Crystal & Space group & System & experimental value & Theory & Remark & Result \\
\hline
rhombohedral Sc$_{2}$LuAlO$_{6}$ & R3 & - & - & SevenNet-0 (machine-learned potential) & - & Voigt–Reuss–Hill shear modulus 81.11 GPa; VRH Young's modulus 211.6 GPa; stiffness matrix element C11 308.6 GPa; stiffness matrix element C12 146.9 GPa; stiffness matrix element C13 116.9 GPa; stiffness matrix element C33 257.4 GPa \\
cubic BaSnSO$_{6}$ & F-43m & - & - & LDA & - & Voigt–Reuss–Hill shear modulus 97.62 GPa; VRH Young's modulus 241.3 GPa; stiffness matrix element C11 296.5 GPa; stiffness matrix element C12 80.07 GPa; stiffness matrix element C44 91.13 GPa; Poisson's ratio ν$_{H}$ in the Hill approximation 0.236 \\
HgBa2Ca2Fe3O8 & P4/mmm & - & - & PET-OMat-S (machine-learned potential) & - & Voigt–Reuss–Hill shear modulus 32.13 GPa; VRH Young's modulus 83.04 GPa; stiffness matrix element C11 156.8 GPa; stiffness matrix element C12 69.43 GPa; stiffness matrix element C13 21.09 GPa; stiffness matrix element C33 97.26 GPa \\
monoclinic K$_{2}$MgMnF$_{6}$ & C2/m & - & - & PBE & - & Voigt–Reuss–Hill shear modulus 26.27 GPa; VRH Young's modulus 67.41 GPa; largest atomic spin magnetic moment 4.189 μ_B; Poisson's ratio ν$_{H}$ in the Hill approximation 0.283; longitudinal wave velocity of the polycrystalline aggregate 5.273 km s⁻¹; isotropic aggregate V$_{S}$ 2.901 km s⁻¹ \\
MnFe4 & I4/mmm & - & - & MEAM (force field) & doubtful: it relaxed to a cell whose proportions differ from the given one's by over 8% & Voigt–Reuss–Hill shear modulus 41.41 GPa; VRH Young's modulus 114.6 GPa; stiffness matrix element C11 252.2 GPa; stiffness matrix element C12 92.66 GPa; stiffness matrix element C13 149.1 GPa; stiffness matrix element C33 192.1 GPa \\
trigonal Sn$_{2}$CdSeTe$_{2}$ & P3m1 & fixed Sn$_{2}$GeSeTe$_{2}$ cell & - & PBEsol & - & Voigt–Reuss–Hill shear modulus 21.06 GPa; VRH Young's modulus 55.94 GPa; stiffness matrix element C11 83.72 GPa; stiffness matrix element C12 36.21 GPa; stiffness matrix element C13 44.13 GPa; stiffness matrix element C33 72.60 GPa \\
monoclinic ZrNbC & P2/m & - & - & PET-OMat-S (machine-learned potential) & - & Voigt–Reuss–Hill shear modulus 84.06 GPa; VRH Young's modulus 214.4 GPa \\
rhombohedral graphite (carbon) & R-3m & initial structure: C2/m & C (diamond, Fd-3m): shear modulus = 535.7 GPa (isotropic polycrystal average), Young's modulus = 1000 GPa (298 K), Poisson's ratio = 0.07 (indenter) & r2SCAN+rVV10 & - & Voigt–Reuss–Hill shear modulus 122.0 GPa; VRH Young's modulus 294.1 GPa; E − E(diamond structure) -67.25 meV/atom; Poisson's ratio ν$_{H}$ in the Hill approximation 0.205 \\